BeCdZn2S4 (R3m), -3% biaxial strain in the (0001) plane
functional: PBEsol
theoretical minimum direct band gap: 1.473 eV

tetragonal ordered Sn<sub>0.25</sub>Si<sub>0.25</sub>Ge<sub>0.5</sub> (P-4m2), at 1 GPa
functional: PBEsol
remark: doubtful: the gap is so narrow that the bands may be crossed or inverted
theoretical minimum direct band gap: 0.089 eV

monoclinic GeSiCSn (Cc), at 5 GPa
functional: r2SCAN
theoretical minimum direct band gap: 0.177 eV

monoclinic BeIn<sub>2</sub>SnAs<sub>2</sub>P<sub>2</sub> (C2), at 3 GPa
functional: r2SCAN
theoretical minimum direct band gap: 1.047 eV

In3Ga2P2Sb3 (C2), +1.6% biaxial strain in the (010) plane
functional: LMBJ
theoretical minimum direct band gap: 0.752 eV

antiperovskite Ca3SnO (Pm-3m), -3% uniaxial strain along [111]
functional: r2SCAN0
theoretical minimum direct band gap: 1.207 eV
strain energy per atom: 9.408 meV atom⁻¹
uniaxial stress (+ tensile, − compressive): -4.266 GPa

antifluorite K<sub>2</sub>Te
functional: SCAN
theoretical minimum direct band gap: 2.643 eV

LiBaP (P63/mmc)
functional: GW (G0W0 from HSE06)
theoretical minimum direct band gap: 2.003 eV

Al2GaAs3 (R3)
functional: LMBJ
theoretical minimum direct band gap: 1.857 eV

trigonal Hf<sub>2</sub>SnSSe<sub>5</sub> (P3m1), +2.4% uniaxial strain along [11-20]
functional: rVV10
theoretical minimum direct band gap: 0.911 eV

rhombohedral LaTlS<sub>2</sub> (lanthanum thallium sulfide) (R3m)
functional: r2SCAN
theoretical minimum direct band gap: 2.993 eV

trigonal SnGe<sub>2</sub>STe<sub>2</sub> (P3m1), at 1 GPa
functional: HSE06
theoretical minimum direct band gap: 0.805 eV

rhombohedral InGa<sub>2</sub>B<sub>2</sub>P<sub>5</sub> (R3m), at 1.5 GPa
functional: HSE12s+SOC
theoretical minimum direct band gap: 0.966 eV

cubic ordered Ge<sub>0.125</sub>Si<sub>0.875</sub> (P-43m), +1.2% uniaxial strain along [111]
functional: GLLB-SC
theoretical minimum direct band gap: 0.683 eV

monoclinic ordered CaSn<sub>0.5</sub>Ge<sub>0.5</sub>Te<sub>2</sub> (P2/m)
functional: GW (G0W0 from HSE06)
theoretical minimum direct band gap: 1.764 eV

KSc2NbO6 (C2/m)
functional: HSE06
theoretical minimum direct band gap: 4.902 eV